Simulation summary

Mg₂PbSiBi₄ [No. 82] by PBEsol -> lowest q = 0 optical phonon frequency ν_opt (minus sign if imaginary) 11.47 cm^-1
Sn₂HgO₂Cl₂ [No. 12] by rVV10 -> lowest q = 0 optical phonon frequency ν_opt (minus sign if imaginary) 42.17 cm^-1
Ca₄AsTe₂Cl [No. 139] by r²SCAN -> lowest q = 0 optical phonon frequency ν_opt (minus sign if imaginary) 45.61 cm^-1
TiSiC2 [P-4m2] by PET-OMat-S (machine-learned potential) -> lowest q = 0 optical phonon frequency ν_opt (minus sign if imaginary) 241.2 cm^-1
indium gallium aluminum antimonide In₂GaAlSb₄ [No. 115] by LDA -> lowest q = 0 optical phonon frequency ν_opt (minus sign if imaginary) 37.80 cm^-1
rubidium yttrium scandium sulfide Rb₂YScS₄ [No. 10] by r²SCAN -> lowest q = 0 optical phonon frequency ν_opt (minus sign if imaginary) 65.29 cm^-1, ε∞ (isotropic average) 4.751, directionally averaged long-wavelength refractive index 2.180
beryllium zinc telluride BeZnTe₂ [No. 115], -0.75% strain applied along the [001] axis by PBEsol -> lowest q = 0 optical phonon frequency ν_opt (minus sign if imaginary) 71.49 cm^-1, ε∞ (isotropic average) 8.316, directionally averaged long-wavelength refractive index 2.884
cinnabar-type HgSe, +3% (11-20) biaxial strain, out-of-plane dimension fixed by HSE06+D3(BJ) -> lowest q = 0 optical phonon frequency ν_opt (minus sign if imaginary) 24.03 cm^-1
Zn-Cd compound ZnCd₂ [No. 225] by HSE06 -> lowest q = 0 optical phonon frequency ν_opt (minus sign if imaginary) 91.86 cm^-1
Zr₄CN [No. 65], +1% isotropic strain within the (010) plane by PBEsol -> lowest q = 0 optical phonon frequency ν_opt (minus sign if imaginary) 63.33 cm^-1
ScSi2 [Cmcm] by HSE06 -> lowest q = 0 optical phonon frequency ν_opt (minus sign if imaginary) 162.8 cm^-1
L12 TaRh₃, +4.5% shear deformation between [110] and [001] by PET-OMat-S (machine-learned potential) -> lowest q = 0 optical phonon frequency ν_opt (minus sign if imaginary) 103.6 cm^-1
Mg-Cu-Zn compound MgCuZn₂ [No. 139] by PBEsol -> lowest q = 0 optical phonon frequency ν_opt (minus sign if imaginary) 117.8 cm^-1
Co5Al4Ge [P4/mmm], -0.5% uniaxial strain along [001] by MACE-MPA-0 (machine-learned potential) -> lowest q = 0 optical phonon frequency ν_opt (minus sign if imaginary) 93.48 cm^-1
ZrTaAl4 [F-43m] by PBEsol -> lowest q = 0 optical phonon frequency ν_opt (minus sign if imaginary) 120.4 cm^-1, electron-phonon mass enhancement parameter λ 0.314, electron mean free path (EMFP) at 300 K 8.110 nm
rubidium lithium zinc fluoride RbLiZnF₆ [No. 149], +0.75% strain applied along the [0001] axis by PET-OMAD-S (machine-learned potential) -> lowest q = 0 optical phonon frequency ν_opt (minus sign if imaginary) 64.01 cm^-1